DFT results

Task: estimate the r²SCAN+rVV10 with HSE06 band edges result for Cmce Ga(100) on P63mc BeO(10-10) (remark: this method failed a lab check: a barrier's change between two metals on one substrate).
Answer: electron barrier 4.83 eV and hole barrier 4.77 eV

Q: What does r²SCAN+rVV10 with HSE06 band edges give for Pa-3 PdSb2(100) on P4/nmm LaOBr(001) (remark: this method failed a lab check: a barrier's change between two metals on one substrate)?
A: The electron barrier is 1.89 eV and the hole barrier is 3.14 eV.

Task: estimate the r²SCAN+rVV10 with HSE06 band edges result for the CoPt (101) (P4/mmm)/CrI₃ (0001) (R3̄) interface (remark: this method failed a lab check: a barrier's change between two metals on one substrate).
Answer: electron barrier 0.51 eV and hole barrier 0.97 eV

Task: estimate the r²SCAN with HSE06 band edges result for the Ti/Cd₂SeTe (110) interface (remark: this method failed a lab check: a barrier's change between two contacts on one III–V crystal; this method failed a lab check: a barrier's change between two nitrides or other such compounds on Si or Ge).
Answer: electron barrier -0.46 eV and hole barrier 1.55 eV